r2SCAN gives an O atom (bonded to 1 In, 1 Ga and 1 Zn; 2.70 Å from the defect) at an O vacancy holding one H (charge +1; as H on metal; the missing O was bonded to 1 In and 2 Ga; nearest metals In at 2.0 Å, Ga at 2.7 Å, Ga at 2.9 Å, Zn at 3.2 Å and Zn at 3.3 Å) in low-density non-crystalline InGaZnO4 (mass density 4.75 g/cm³) (remark: not checked against measurements; a learned potential made the glass; includes a lasting rearrangement of the glass; without the cell's charged background, about 0.2 eV higher per unit of positive charge; with the core hole its sign may differ) an initial-state O 1s core-level shift (CLS) from the mean O binding energy in the defect-free film of 0.42 eV and a defect-induced initial-state shift in the O 1s binding energy of the same atom of 0.22 eV.